We ran B3LYP-D4/C-PCM on the first transition state in the aqueous cleavage of the Si-C bond of SiF3-CH3 (a cluster model of a low-k organosilicate) by HF (4 further explicit waters, etchant at 1 mol/L, associative path; at this point: Si-F forms and H transfer) and found that its Si–C(leaving group) distance is 1.826 Å, its imag. freq. (abs. value) is 80 cm⁻¹, its length of the forming Si–F bond is 2.599 Å and its angle between the forming bond and the leaving-group bond is 78 degrees.
We ran ωB97X-D3(BJ) on the precursor complex for the gas-phase SiCl(CH₃)₃ + SiH₂ → CH₃SiH₂SiCl(CH₃)CH₃ insertion (S = 0) and found that its r(Si–C) of the scissile bond is 1.85 Å, its MBO(Si–C) for the bond broken during the reaction is 1.18, its internuclear distance R(Si–Si) of the bond created by the reaction is 3.53 Å, its bond order (Mayer) of the Si-Si bond created by the reaction is 0.03, its distance between the Si and C atoms that become bonded in the reaction is 3.76 Å and its Si-C Mayer bond order (bond formed by the reaction) is 0.00.